Computed values

monoclinic YFe2O4 (C2/m)
functional: r²SCAN+U
percent a-axis strain at 1% volumetric strain: 0.29
percent change in lattice parameter b per 1% change in volume: 0.33
percent expansion of the c axis for 1% volume expansion: 0.37

triclinic C10H14B2Cl4MnN2O4 (P-1)
functional: r²SCAN+rVV10
percent a-axis strain at 1% volumetric strain: 0.46
percent change in lattice parameter b per 1% change in volume: 0.16
percent expansion of the c axis for 1% volume expansion: 0.22

monoclinic Mg5NiO6 (C2/m)
functional: r²SCAN+U
percent a-axis strain at 1% volumetric strain: 0.33
percent change in lattice parameter b per 1% change in volume: 0.34
percent expansion of the c axis for 1% volume expansion: 0.33

tetragonal La2Ni2In (P4/mbm)
functional: r²SCAN
percent a-axis strain at 1% volumetric strain: 0.35
percent expansion of the c axis for 1% volume expansion: 0.31

CuAl2-type iron distannide
functional: r²SCAN
percent a-axis strain at 1% volumetric strain: 0.36
percent expansion of the c axis for 1% volume expansion: 0.29

InTe2 (C2/m)
functional: r²SCAN+rVV10
percent a-axis strain at 1% volumetric strain: 0.27
percent change in lattice parameter b per 1% change in volume: 0.12
percent expansion of the c axis for 1% volume expansion: 0.61

tetragonal CuCd2InS4 (I-42m)
functional: r²SCAN
percent a-axis strain at 1% volumetric strain: 0.36
percent expansion of the c axis for 1% volume expansion: 0.27

orthorhombic LaAu (Pnma)
functional: r²SCAN
percent a-axis strain at 1% volumetric strain: 0.46
percent change in lattice parameter b per 1% change in volume: 0.32
percent expansion of the c axis for 1% volume expansion: 0.21

α-PbO2-type magnesium fluoride
functional: r²SCAN
percent a-axis strain at 1% volumetric strain: 0.39
percent change in lattice parameter b per 1% change in volume: 0.31
percent expansion of the c axis for 1% volume expansion: 0.30

monoclinic NH4Gd(C2O4)2·H2O (P2/c)
functional: r²SCAN+rVV10
percent a-axis strain at 1% volumetric strain: 0.29
percent change in lattice parameter b per 1% change in volume: 0.31
percent expansion of the c axis for 1% volume expansion: 0.42

rhombohedral Fe3Ge2 (R-3m)
functional: r²SCAN
percent a-axis strain at 1% volumetric strain: 0.32
percent expansion of the c axis for 1% volume expansion: 0.36

hexagonal Sr5(AsO4)3F (P6_3/m)
functional: r²SCAN
percent a-axis strain at 1% volumetric strain: 0.38
percent expansion of the c axis for 1% volume expansion: 0.23

monoclinic Ag3BiSe4 (C2/m)
functional: r²SCAN
percent a-axis strain at 1% volumetric strain: 0.05
percent change in lattice parameter b per 1% change in volume: 0.45
percent expansion of the c axis for 1% volume expansion: 0.50

CrB-type HfAl
functional: r²SCAN
percent a-axis strain at 1% volumetric strain: 0.37
percent change in lattice parameter b per 1% change in volume: 0.33
percent expansion of the c axis for 1% volume expansion: 0.30

hexagonal ScPtSn (P-62m)
functional: r²SCAN
percent a-axis strain at 1% volumetric strain: 0.17
percent expansion of the c axis for 1% volume expansion: 0.66

orthorhombic Ba2SrO3 (Immm)
functional: r²SCAN
percent a-axis strain at 1% volumetric strain: 0.34
percent change in lattice parameter b per 1% change in volume: 0.34
percent expansion of the c axis for 1% volume expansion: 0.32

monoclinic Rh3Te4 (C2/m)
functional: r²SCAN
percent a-axis strain at 1% volumetric strain: 0.51
percent change in lattice parameter b per 1% change in volume: 0.16
percent expansion of the c axis for 1% volume expansion: 0.33

orthorhombic Ca2BiO2(AsO4) (Cmc2_1)
functional: r²SCAN
percent a-axis strain at 1% volumetric strain: 0.31
percent change in lattice parameter b per 1% change in volume: 0.59
percent expansion of the c axis for 1% volume expansion: 0.09

monoclinic Sr2MnWO6 (P2_1/c)
functional: r²SCAN+U
percent a-axis strain at 1% volumetric strain: 0.29
percent change in lattice parameter b per 1% change in volume: 0.39
percent expansion of the c axis for 1% volume expansion: 0.31

perovskite sodium magnesium hydride
functional: r²SCAN
percent a-axis strain at 1% volumetric strain: 0.33
percent change in lattice parameter b per 1% change in volume: 0.34
percent expansion of the c axis for 1% volume expansion: 0.33

triclinic Ba2BiIrO6 (P-1)
functional: r²SCAN
percent a-axis strain at 1% volumetric strain: 0.37
percent change in lattice parameter b per 1% change in volume: 0.38
percent expansion of the c axis for 1% volume expansion: 0.38

YPt4In4 (P63/mmc)
functional: r²SCAN
percent a-axis strain at 1% volumetric strain: 0.33
percent expansion of the c axis for 1% volume expansion: 0.34

SnC2O4 (C2/c)
functional: r²SCAN+rVV10
percent a-axis strain at 1% volumetric strain: 0.17
percent change in lattice parameter b per 1% change in volume: 0.58
percent expansion of the c axis for 1% volume expansion: 0.37

W3Mo (P4/mmm)
functional: r²SCAN
percent a-axis strain at 1% volumetric strain: 0.33
percent expansion of the c axis for 1% volume expansion: 0.33